## monoclinic HfO2 [P21/c], Si on Hf's site, neutral, Si relaxed off the site
HSE results
distance from Si to O (the 4th nearest O among the neighbors of Si and of its starting site): 1.72 Å
stretching force constant between Si and O (the 4th nearest O among the neighbors of Si and of its starting site): 11.4 eV/Å²
distance from Si to O (the 5th nearest O among the neighbors of Si and of its starting site): 2.70 Å
stretching force constant between Si and O (the 5th nearest O among the neighbors of Si and of its starting site): -3.1 eV/Å²
distance from Si to O (the 6th nearest O among the neighbors of Si and of its starting site): 2.82 Å
stretching force constant between Si and O (the 6th nearest O among the neighbors of Si and of its starting site): -2.8 eV/Å²

## β-gallium(III) oxide [C2/m], Si(Ga) center, Ga tetrahedral site, q = +1
GGA-PBEsol results
distance from Si to O (the nearest O): 1.66 Å
stretching force constant between Si and O (the nearest O): 19.6 eV/Å²
distance from Si to O (the 2nd to 3rd nearest O): 1.66 Å
stretching force constant between Si and O (the 2nd to 3rd nearest O): 18.5 eV/Å²
distance from Si to O (the 4th nearest O): 1.67 Å
stretching force constant between Si and O (the 4th nearest O): 16.8 eV/Å²

## wurtzite beryllium oxide, Si(Be) center, charge state +2
HSE results
distance from Si to O (the 3 nearest O): 1.63 Å
stretching force constant between Si and O (the 3 nearest O): 24.6 eV/Å²
distance from Si to O (the 4th nearest O): 1.64 Å
stretching force constant between Si and O (the 4th nearest O): 22.8 eV/Å²

## α-aluminum oxide, Si(i) center, charge state +4
HSE results
distance from Si to O (the 6 nearest O): 1.77 Å
stretching force constant between Si and O (the 6 nearest O): 7.5 eV/Å²
distance from Si to Al (the 2 nearest Al): 2.32 Å
stretching force constant between Si and Al (the 2 nearest Al): 13.4 eV/Å²